DFT results

Within DFT (r2SCAN), Cr5B4 (P4_2/mmc, #131) is found to have a highest vibration at Γ, without the longitudinal shift of 855 cm⁻¹.
Within DFT (r2SCAN), Ca15EuO32 (I4/mmm, #139) is found to have a highest vibration at Γ, without the longitudinal shift of 920 cm⁻¹.
Nb7C6 (R-3) was studied in DFT (r2SCAN), where its highest vibration at Γ, without the longitudinal shift equals 665 cm⁻¹.
PdAuBi3 (P21/m) was studied in r2SCAN+rVV10, where its highest vibration at Γ, without the longitudinal shift equals 144 cm⁻¹.